Simulation summary

Compound & Space group & Functional & Remark & Energy relative to the composition-weighted average of Ga2AlP2As and In2AlP2As in their Cm forms [meV per atom] \\
\hline
In3GaAl2P4As2 & Cm & vdW-DF3-opt1 & doubtful: it includes the strain energy of another functional's geometry & -4.458 \\
InGaAlP2As & Cm & DFT-HSE06 & doubtful: it includes the strain energy of another functional's geometry & 8.510 \\